Computed values

* antipolar orthorhombic (Pbca) ZrO2 with Ge on 6.25% of the cation sites, with the dopants filling adjacent cation planes in turn, normal to the polar phase's c axis, no external stress, supercell composition Zr30Ge2O64: r2SCAN+rVV10 average Bader charge per Ge atom 2.48 e, average Bader charge per Zr atom 2.69 e, average Bader charge per O atom -1.34 e
* polar orthorhombic (Pca21) Hf0.5Zr0.5O2 with Ge on 6.25% of the cation sites, (111)-oriented film at +2% biaxial strain, single Hf15Zr15Ge2O64 special quasirandom structure: r2SCAN+rVV10 average Bader charge per Ge atom 2.52 e, average Bader charge per Hf atom 2.73 e, average Bader charge per Zr atom 2.69 e, average Bader charge per O atom -1.35 e
* antipolar Pbca-ZrO2 with 9.38% of the host cations replaced by germanium, stress-free, Zr29Ge3O64 SQS supercell, one configuration: r2SCAN+rVV10 average Bader charge per Ge atom 2.49 e, average Bader charge per Zr atom 2.69 e, average Bader charge per O atom -1.34 e
* tetragonal (P42/nmc) ZrO2 with Ge on 12.5% of the cation sites, with the dopants filling adjacent cation planes in turn, normal to the polar phase's a axis, stress-free, Zr28Ge4O64 cell: r2SCAN+rVV10 (remark: the tetragonal cell is distorted, and is tetragonal only on average) average Bader charge per Ge atom 2.50 e, average Bader charge per Zr atom 2.70 e, average Bader charge per O atom -1.34 e